Computed values

Zr2TaTe6 (C2/m); r2SCAN; energy of formation: -0.8 eV per atom
film of trigonal Ag2F(01-11) on MAX-phase Ti2AlN(0001); r2SCAN+rVV10; work of separation: 3.89 J/m²; shortest distance across: 2.05 Å; contact potential: -0.157 eV
film of orthorhombic YGe3(001) on InSe(0001) (P63/mmc); r2SCAN+rVV10; shortest distance across: 3.01 Å; interface dipole: -0.235 eV
orthorhombic Ag2SeO4(001) contacted by face-centered cubic Ag(111); r2SCAN+rVV10 with HSE06 band edges (remark: this method failed a lab check: a barrier's change between two metals on one substrate); electron barrier: 0.523 eV; hole barrier: 1.51 eV
Fm-3m Pd(111) on C2/m SrBi2O4(100); r2SCAN+rVV10 (remark: this method failed a lab check: work of separation); work of separation: 1.04 J/m²
cubic SrN2O6(100) contacted by tetragonal NbP(001); r2SCAN+rVV10 with HSE06 band edges (remark: this method failed a lab check: a barrier's change between two metals on one substrate); electron barrier: 1.05 eV; hole barrier: 4.73 eV
Pca21 ZrO2(110) on F-43m BeSe(110); r2SCAN+rVV10; work of separation: 1.68 J/m²; shortest distance across: 1.60 Å; interface dipole: -3.25 eV
MoTe2/Bi2Te2Se bilayer; r2SCAN+rVV10 (remark: unreliable, as it has next to no gap); binding energy: 15.4 meV/Å²; spacing: 3.75 Å; interface dipole: -0.0683 eV